DFT results

- BiCoRbCl6 [P312, #149], spins alternating (0001) planes: DFT (r2SCAN) largest local magnetic moment (spin contribution) 2.602 μ_B
- Co3RuGeSi3 [R3, #146], -3% biaxial strain in the (0001) plane: AM05 (remark: doubtful: the smearing may have much effect on the result) largest local magnetic moment (spin contribution) 0.001 μ_B
- CrZnO2 [Cmmm, #65]: LDA+U largest local magnetic moment (spin contribution) 3.586 μ_B
- C12H36Cl12O6S6Tc3 [P-1, #2], at 3 GPa: BEEF-vdW largest local magnetic moment (spin contribution) 2.364 μ_B
- C6H15Cl3CuN2O [Pna2_1, #33], at 0.5 GPa: rVV10 largest local magnetic moment (spin contribution) 0.560 μ_B
- TbNaO2 [R-3m, #166]: hybrid DFT (HSE06) largest local magnetic moment (spin contribution) 5.880 μ_B
- C6H8Cl6Cu2N4 [P-1, #2], -2.4% biaxial strain in the (001) plane, other dimensions held: HSE06+D3(BJ) (remark: not the ground state) largest local magnetic moment (spin contribution) 0.636 μ_B
- AgCoF4 [Cmmm]: DFT (r2SCAN) largest local magnetic moment (spin contribution) 2.966 μ_B
- wurtz-kesterite FeAg2SiS4, spins 90° spiral: hybrid DFT (HSE06) largest local magnetic moment (spin contribution) 3.454 μ_B
- Y2CoCuO6 [R-3]: M06-SX (remark: doubtful) largest local magnetic moment (spin contribution) 1.032 μ_B
- UYO4 [P4/mmm, #123], +2.4% biaxial strain in the (001) plane: MGGAC largest local magnetic moment (spin contribution) 1.163 μ_B
- C14H24CoN2O15As4 [C2/c]: r²SCAN+rVV10 (remark: doubtful) largest local magnetic moment (spin contribution) 2.641 μ_B
- FeLa2MgO6 [C2/m, #12]: DFT (r2SCAN) largest local magnetic moment (spin contribution) 1.774 μ_B
- MnMgRb2F6 [P4/mmm, #123], +1.5% biaxial strain in the (001) plane: LDA+U (remark: not the ground state) largest local magnetic moment (spin contribution) 4.549 μ_B
- MnLa2CaO6 [R-3, #148]: DD-RSH-CAM largest local magnetic moment (spin contribution) 2.962 μ_B
- Cd7MnSeTe7 [Pmm2, #25]: BLYP largest local magnetic moment (spin contribution) 4.470 μ_B